Calculated properties

## clean (110) surface of molybdenum, reaction SiMe3(OMe) → SiMe3* + OMe* (SiMe3(OMe) = methoxytrimethylsilane), 1.12 nm² periodic slab model
r2SCAN+rVV10 results
partial charge of the reacting Mo atom at the transition state from Bader analysis: 0.19 e
partial charge of the reacting Si atom at the transition state from Bader analysis: 2.71 e
partial charge of the reacting O atom at the transition state from Bader analysis: -1.39 e